| Compound | Case | Functional | Remark | Result |
|---|---|---|---|---|
| amorphous In-Zn-O with In:Zn = 5:1 | O atom (bonded to 4 In at 2.16 to 2.32 Å) (the higher in coupling of 2 such), defect-free, quenched sample 2 | LAK on r2SCAN geometries | such values missed their lab check; a learned potential made the glass | ¹⁷O quadrupole coupling constant (C_Q) -1.47 MHz |
| loss of O2CH from BCl2(O2CH) to give BCl2 in the gas phase | - | r2SCAN-D4//ωB97X-D3(BJ) | not checked against measurements | bond dissociation energy (BDE) at 0 K 5.10 eV |
| clean monoclinic HfO2(-111) slab | Cl atom (in Cl3Hf; bonded to Hf, and to Hf of the surface; one of 2 alike) of the adsorbed product of the step HfCl4 → HfCl3* + Cl*, coverage 0.76 per nm² | PBEsol ΔSCF on r2SCAN+rVV10 geometries | its lab check passed, but had no case like this; the product may have lower forms | Cl 2p3/2 binding energy (referenced to the vacuum level of the adsorbate-free surface, calibrated to one measured line) 203.97 eV |
| a-In–Ga–Zn–O with cation ratio In:Ga:Zn = 1:4:1 | O atom (bonded to 2 In and 2 Ga; 2.35 Å from the defect) at interstitial H (charge -1; as a hydroxyl; nearest metals Ga at 2.4 Å, Ga at 2.4 Å, Ga at 2.5 Å, In at 2.7 Å and In at 2.9 Å) | LAK on r2SCAN geometries | such values missed their lab check; a learned potential made the glass; metals trap two of the electrons, and in HSE06 such forms are almost never as stable as charge +1; includes a lasting rearrangement of the glass | ¹⁷O quadrupole coupling constant (C_Q) 1.65 MHz |
| a-In–Ga–Zn–O with cation ratio In:Ga:Zn = 1:1:4 | O atom (bonded to 4 Zn; 3.06 Å from the defect) at an O vacancy (charge 0; the missing O was bonded to 1 Ga and 2 Zn; nearest metals Zn at 1.5 Å, Ga at 1.6 Å, Zn at 1.8 Å, Zn at 3.4 Å and In at 3.6 Å) | r2SCAN | not checked against measurements; a learned potential made the glass; with the core hole its sign may differ | initial-state O 1s core-level shift (CLS) from the mean O binding energy in the defect-free film 0.09 eV; initial-state ΔBE(O 1s) vs. the same atom without the defect 0.08 eV |
| a-In–Ga–Zn–O with cation ratio In:Ga:Zn = 1:3:2 | O atom (bonded to 1 In, 2 Ga and 1 Zn; to 1 In, 1 Ga and 1 Zn without the defect; 3.87 Å from the defect) at interstitial H (charge -1; as a hydroxyl; nearest metals Ga at 2.3 Å, Zn at 2.6 Å, Ga at 2.7 Å, Zn at 2.9 Å and Zn at 3.3 Å) | LAK on r2SCAN geometries | such values missed their lab check; a learned potential made the glass; metals trap two of the electrons, and in HSE06 such forms are almost never as stable as charge +1 | ¹⁷O quadrupole coupling constant (C_Q) 2.46 MHz |
| wurtzite GaN with 16.7% Mg and 16.7% Zr on the cation sublattice | stress-free, one quasi-random Ga32Mg8Zr8N48 cell, uniform polarization reversal through the layered hexagonal structure | r2SCAN | the same calculation in r2SCAN+rVV10 missed its lab check; real films switch at far lower fields | forward intrinsic coercive field (maximum-slope estimate from the switching path) 22.4 MV/cm; intrinsic coercive field from the maximum slope of the switching path, backward 23.2 MV/cm |
| P63mc 4H-SiC with 1.56% substitution of C by Ga (7.6×10²⁰ cm⁻³) | periodic array of neutral dopants, site beside 4 Si (hexagonal), at the undoped r2SCAN lattice, site symmetry 3m, no spin-orbit coupling | r2SCAN | not checked against measurements; another form is close in energy, and other methods may prefer it | computed mean energy of the lowest minority-spin impurity band in the gap (above the valence band edge) 0.83 eV; computed bottom of the lowest minority-spin impurity band in the gap (above the valence band edge) 0.79 eV; computed top of the lowest minority-spin impurity band in the gap (above the valence band edge) 0.85 eV; lowest in-gap impurity-band occupancy (minority spin) 100 %; share on Ga of the lowest minority-spin impurity band in the gap 30 %; percentage of the lowest-energy minority-spin dopant-induced gap band residing on atoms next to gallium 25 % |
| amorphous InGaZnO4 quenched at 3 K/ps | O atom (bonded to 1 In, 2 Ga and 1 Zn; 2.81 Å from the defect) at an O vacancy (charge 0; the missing O was bonded to 3 In; nearest metals In at 1.9 Å, In at 2.0 Å, In at 2.1 Å, Zn at 2.9 Å and Ga at 3.4 Å) | r2SCAN | not checked against measurements; a learned potential made the glass; with the core hole its sign may differ | initial-state O 1s core-level shift (CLS) from the mean O binding energy in the defect-free film 0.28 eV; initial-state ΔBE(O 1s) vs. the same atom without the defect 0.20 eV |
| Y–Ti co-doped polar o-phase Hf0.5Zr0.5O2 (Pca2_1) with Y on 12.5% and Ti on 6.25% of cation sites, compensated by vacancies on 3.12% of O sites | stress-free, one quasi-random Hf13Zr13Y4Ti2O62 cell, single domain, axis 1 the long one and 3 along the polarization as counted from fluorite | r2SCAN+rVV10 | not checked against measurements | elastic stiffness constant C44 73 GPa; elastic stiffness constant C55 66 GPa; elastic stiffness constant C66 85 GPa |
| NH2/NH-terminated β-Si3N4(0001) (6.0 NH2/nm², 6.0 NH/nm²) | etch step (*N)2(*NH)SiH + HF(g) + H2O(g) → (*N)2(*NH)SiF + H2(g) + H2O(g) (HF replacing H, with H2O as the proton's relay), 1.50 nm² cell | transition-state theory on HSE06-D3(BJ)//r2SCAN+rVV10 with a CCSD(T) cluster correction | r2SCAN+rVV10 missed its lab check on barriers; a higher saddle may lie on the way | log10 of the rate constant in s⁻¹ for passage from the adsorbed state through the TS at 25 °C -25.2; log10 of the rate constant in s⁻¹ for passage from the adsorbed state through the TS at 250 °C -9.0; log10 of the rate constant in s⁻¹ for passage from the adsorbed state through the TS at 600 °C -0.4 |
| aqueous oxidation of the Si-Si bond of SiH-Si under the dimer of a nine-atom cage cut from Si(100) and capped with H (a cluster model of silicon) by H2O2 | 3 further explicit waters, etchant at 1 mol/L, an alternative to the lowest path found, one-step oxidation | ωB97M-V/C-PCM//B3LYP-D4 | this method missed its lab check | free energy of activation ΔG_act (25 °C, max. rise from reactants or any prior minimum) 139.7 kJ mol⁻¹ |